Calculated properties

| crystal | case | functional | remark | minimum Sn–Te distance for 5-fold coordinated Sn [Å] | largest Sn-Te separation within the 5-atom coordination shell of Sn [Å] |
|---|---|---|---|---|---|
| two-dimensional SnTe monolayer with the SnS-type lattice | with +2% biaxial strain applied, after relaxing an initially polar structure | r2SCAN+rVV10 | not checked against measurements | 2.89 | 3.52 |